## SeZr [P63/mmc]
DFT-LDA results
lowest zone-centre optic mode frequency (negative when imaginary): 173.3 cm⁻¹

## Rh4SiAs [R-3m]
PET-OMat-S (machine-learned potential) results
lowest zone-centre optic mode frequency (negative when imaginary): 116.6 cm⁻¹